DFT results

[r²SCAN+rVV10] hydroxylated (001) face of anatase-phase TiO2 bearing 4.7 terminal OH groups per square nanometer, O atom (in C3H8O2Ti; bonded to H and Ti; accepting an H bond from O, donating an H bond to O) of the adsorbed product of the step (O)2Ti(OiPr)2* + H2O → (O)2Ti(OH)(OiPr)* + iPrOH (earlier: Ti(OiPr)4 binds at O-H and loses OiPr as iPrOH, then the grafted group loses OiPr as iPrOH to another O-H), θ = 0.78 nm⁻² (remark: the real surface's full reconstruction is left out; the product may have lower forms): bond length O-H = 0.97 Å, bond length O-Ti = 1.83 Å, hydrogen-bond length from H to its acceptor (accepted from O) = 2.05 Å, hydrogen-bond length from H to its acceptor (donated to O) = 1.97 Å, height above the adsorbate-free surface's top heavy atom = 1.7 Å
[r²SCAN+rVV10] hydroxylated monoclinic HfO2(-111), with 2.3 terminal OH and 2.3 bridging OH per nm², O atom (in C6H19N3OTa; bonded to H and Ta, and to Hf of the surface; donating an H bond to O) of the adsorbed product of the step O-Ta(NMe2)4* + H2O → O-Ta(NMe2)3(OH)* + HNMe2 (earlier: Ta(NMe2)5 binds at O-H and loses NMe2 as HNMe2), coverage 0.76 per nm² (remark: the product may have lower forms): bond length O-H = 1.02 Å, bond length O-Ta = 1.98 Å, bond length O-Hf (to the surface) = 2.19 Å, hydrogen-bond length from H to its acceptor (donated to O) = 1.57 Å, height above the adsorbate-free surface's top heavy atom = 0.2 Å